Simulation summary

At the MVS level, SnGeSi6 (space group Pmm2) (at 3 GPa) shows a calculated bandgap energy of 0.52 eV.
According to revM11, CsRbLa2O4 (space group P-6m2) has a calculated bandgap energy of 9.66 eV.
According to hybrid DFT (HSE06), Hf5BN4 (space group I4/m) has a calculated bandgap energy of 0.00 eV.
At the mBJ level, Ga3AlN4 (space group P3m1) shows a calculated bandgap energy of 3.45 eV. Experiment gives Al0.25Ga0.75N (alloy) an optical gap of 4.2 eV (film, nanostructure, 10 K, approximate absorption edge, waveguide layer in GaN quantum dot heterostructure, photoluminescence excitation).
According to DFT (r2SCAN), AgCuCdSiTe4 (space group I-4) has a calculated bandgap energy of 0.62 eV.
According to DFT-PBEsol, CaPb2Br5Cl (space group Cm) has a calculated bandgap energy of 3.27 eV.
According to hybrid DFT (HSE06), TiRh5 (space group Cmmm) (-1% uniaxial strain along [001]) has a calculated bandgap energy of 0.00 eV.
According to DFT-PBEsol, CdZn3Se3Te (space group R3m) has a calculated bandgap energy of 0.48 eV.